First-principles data

PBE0 gives sellaite (MgF<sub>2</sub>) (remark: the highest of several in any direction) a LO(Γ) frequency of 617 1/cm.
HSEsol gives zero-dimensional perovskite Cs4PbBr6 (R-3c) (remark: the highest of several in any direction) a LO(Γ) frequency of 130 1/cm.